Computed values

According to r²SCAN, CsTe₄ in P2₁/c, #14 has a unit cell dimension a of 8.037 angstrom, a b-axis lattice constant of 7.361 angstrom and a cell length c of 14.42 angstrom. According to r²SCAN, Ir₃Ti₄ in P6₃/m, #176 has a unit cell dimension a of 7.519 angstrom, a cell length c of 4.433 angstrom, a mass density of 11.76 g/cm³, a ⟨dNN⟩ of 2.533 angstrom and a shortest nearest-neighbor distance of 2.497 angstrom. According to r²SCAN, the Ag_Cu defect (site 1 of 3) in Cu₅Pd in Cmmm, #65 (on 1 of 30 sublattice sites) has a unit cell dimension a of 3.727 angstrom, a b-axis lattice constant of 10.64 angstrom, a cell length c of 3.701 angstrom, an average distance from the impurity site to the 12 nearest atoms of 2.657 angstrom and a per-atom volume change ΔV/V0 of 1.366 %. According to r²SCAN, the Si_Ga defect in GaCoRuGe in F4̄3m, #216 (on 1 of 8 sublattice sites) has a unit cell dimension a of 5.876 angstrom, an average distance from the impurity site to the 8 nearest atoms of 2.486 angstrom and a per-atom volume change ΔV/V0 of -0.329 %. According to r²SCAN, Al substituting for Co in Fe2CoNi9 in P4/mmm (1 in 4) has a unit cell dimension a of 3.515 angstrom, a cell length c of 10.49 angstrom, an average distance from the impurity site to the 12 nearest atoms of 2.496 angstrom and a per-atom volume change ΔV/V0 of 0.323 %. According to GGA-PBEsol, CaInGaF6 in P312 has a unit cell dimension a of 5.659 angstrom and a cell length c of 5.606 angstrom. At the GGA-PBEsol level, KTlTe5 in Cm shows a unit cell dimension a of 11.00 angstrom, a b-axis lattice constant of 8.700 angstrom and a cell length c of 5.673 angstrom. As measured, AgTlI2 (I4/mcm) has a = 8.34, c = 7.66 Å (tetragonal, powder). At the r²SCAN level, AgTlI2 in I4/mcm shows a unit cell dimension a of 8.416 angstrom and a cell length c of 7.769 angstrom. According to r²SCAN, Ta substituting for V in zircon-type ScVO4 in I41/amd (1 in 6) has a unit cell dimension a of 6.794 angstrom, a cell length c of 6.207 angstrom, an average distance from the impurity site to the 4 nearest atoms of 1.831 angstrom and a per-atom volume change ΔV/V0 of 1.893 %. At the r²SCAN level, Co7Cu in R-3m shows a unit cell dimension a of 2.483 angstrom and a cell length c of 48.99 angstrom. According to r²SCAN+D3(BJ), W2Mo3S6Se4 in Cm has a unit cell dimension a of 15.77 angstrom, a b-axis lattice constant of 3.224 angstrom, a cell length c of 11.20 angstrom, a mass density of 6.794 g/cm³, a ⟨dNN⟩ of 2.432 angstrom and a cell angle beta (conventional cell) of 92.23 deg. At the r²SCAN level, the In_Ge defect (site 2 of 2) in Ge₂Si₃C₃ in Pm, #6 (on 1 of 8 sublattice sites) shows a unit cell dimension a of 4.827 angstrom, a b-axis lattice constant of 3.150 angstrom, a cell length c of 6.950 angstrom, a mean distance between the dopant and the closest atom of 2.208 angstrom and a per-atom volume change ΔV/V0 of 1.422 %.